Crystal, Symmetry, Case, Method, Result, measured
rhombohedral CuLaO₃, -, -, MS1, electronic DOS in a window of about ±0.4 eV centered on the Fermi energy 0.241 states/eV per atom, -
Ir₅Mo₄V (110), P4/mmm, 7.7 Å slab, SevenNet-0 (machine-learned potential), specific surface energy 2.63 J m-2, -
Ba₂MgO₆S (110), Fm3̄m, 8.2 Å slab, DFT (r2SCAN), ionisation energy 5.17 eV, -
Zr3SeS, Cmcm, -, r2SCAN+rVV10, calculated band gap 0.00 eV, -
BaNaO₆Ta₂, C2/m, "nitrogen substitutional on oxygen (site 2 of 2), sublattice concentration 1/18", HSE12s, electronic DOS in a window of about ±0.4 eV centered on the Fermi energy 0.137 states/eV per atom, -
CuAlTe2, I-42d, "Ag substituting for Al, 10% Ag", DFT (r2SCAN), calculated widest band gap in the vicinity of the Fermi level 1.564 eV; calculated energy separation between the highest filled and lowest empty states 0.000 eV, "undoped CuAlTe2 (chalcopyrite, I-42d): band gap = 2.06 eV (300 K)"
Mn₂P₂Zr, I4/mmm, -, DFT-PBEsol, electronic DOS in a window of about ±0.2 eV centered on the Fermi energy 0.819 states/eV per atom, -
Al₂InN₆Sc₃, P2/m, -, hybrid DFT (HSE06), calculated widest band gap in the vicinity of the Fermi level 2.011 eV; calculated energy separation between the highest filled and lowest empty states 2.011 eV, -